Calculated properties

## TiAlN2 in I41/amd, Cl trapped at a vacancy of Ti, Cl next to 6 N and 3 Ti and 1 Al, one Al atom moved from its own site to a site of Ti, including the vacancy's formation, Cl taken from HCl with release of H2, removed Ti referred to the pure element
RPBE on rescaled r2SCAN geometries results
remark: not checked against measurements
solution energy E$_{sol}$ excluding zero-point energy: 8.81 eV
energy of solution corrected for zero-point vibrations using r2SCAN frequencies: 8.83 eV

## SnO$_{2}$ with an amorphous structure, one H2O molecule, lowest-energy interstitial site of one cell, centre 2.3 Å from the nearest pristine host atom, shortest contact with the host H···O 1.38 Å
r2SCAN on r2SCAN+rVV10 geometries results
remark: not checked against measurements; a learned potential made the glass; for the intact gas, which may also react with the glass
binding energy of the dissolved species in the host (free gas as zero, negative if bound): -1.03 eV

## Ni atom inserted into amorphous In$_{2}$O$_{3}$, total charge +2, E$_{F}$ halfway between the band edges, sample mean over cells with the metal at each cell's lowest-energy site
DD-PBE0 on r2SCAN geometries results
remark: not checked against measurements; a learned potential made the glass; charge or spin leaves the guest in some cells; an electronic state is unsure; this method may prefer other sites
formation energy with μ_Ni set to the energy of an isolated Ni atom: -6.18 eV

## Na$_{2}$Si$_{2}$O$_{5}$ with an amorphous structure, one triplet O2 molecule, lowest-energy interstitial site of one cell, centre 2.37 Å from the nearest pristine host atom, shortest contact with the host O···Na 2.58 Å
rev-vdW-DF2 on r2SCAN+rVV10 geometries results
remark: not checked against measurements; a learned potential made the glass; bonds of the glass change; the search can miss sites where the gas takes an electron or reacts
binding energy of the dissolved species in the host (free gas as zero, negative if bound): 0.04 eV

## V$_{2}$N (divanadium nitride) in P$\bar{3}$1m, Pt$_{i}$
optB86b-vdW on r2SCAN geometries results
remark: not checked against measurements
Pt defect formation energy (reference: elemental bulk Pt): 4.60 eV

## NbSi$_{2}$ (niobium disilicide) in P6$_{2}$22, Re$_{Si}$, chemical potentials bounded by the elemental phases or spontaneous vacancy formation, competing compounds not considered
PBEsol on r2SCAN geometries results
remark: not checked against measurements
defect formation energy of dissolved Re, Nb-rich chemical potentials, bulk Re reference: 1.71 eV
defect formation energy of dissolved Re, Si-rich chemical potentials, bulk Re reference: 2.69 eV

## an extra Be atom in hydrogenated amorphous silicon nitride (SiN:H) with 20% H, charge +1, Fermi level at mid-gap, mean over cells' lowest sites
HSE06 on r2SCAN geometries results
remark: not checked against measurements; the glass is a bond-switching model; an electronic state is unsure; the glass settled further in some cells; the guest binds to a flaw of the glass in some cells
formation energy with μ_Be set to the energy of an isolated Be atom: -3.50 eV

## Pd$_{2}$Si (palladium silicide) in P$\bar{6}$2m, W$_{Pd}$, most favorable crystallographically distinct site
PBEsol on r2SCAN geometries results
remark: not checked against measurements
heat of solution of tungsten (references: bulk W and bulk Pd): 2.44 eV

## Ti$_{2}$AlN in P6$_{3}$/mmc, O$_{i}$, O absorbed from O$_{2}$ gas into its preferred site, coordinated to 3 Al and 2 Ti
PBEsol on rescaled r2SCAN geometries results
remark: not checked against measurements
solution energy E$_{sol}$ excluding zero-point energy: -3.61 eV
energy of solution corrected for zero-point vibrations using r2SCAN frequencies: -3.57 eV

## NbN (niobium nitride) in P$\bar{6}$m2, K$_{Nb}$
PBEsol on r2SCAN geometries results
remark: not checked against measurements; a structure wasn't relaxed in its final electronic state
heat of solution of potassium (references: bulk K and bulk Nb): 6.58 eV

## Ni atom inserted into amorphous MgAl$_{2}$O$_{4}$, total charge -1, E$_{F}$ halfway between the band edges, sample mean over cells with the metal at each cell's lowest-energy site
PBEsol on r2SCAN geometries results
remark: not checked against measurements; a learned potential made the glass
solution energy with respect to elemental bulk Ni: 4.17 eV
formation energy with μ_Ni set to the energy of an isolated Ni atom: -1.29 eV

## an extra Ir atom in amorphous SiOₓ with x = 1.5, charge +3, Fermi level at mid-gap, mean over cells' lowest sites
HSE06 on r2SCAN geometries results
remark: not checked against measurements; the glass is a bond-switching model
formation energy with μ_Ir set to the energy of an isolated Ir atom: 0.17 eV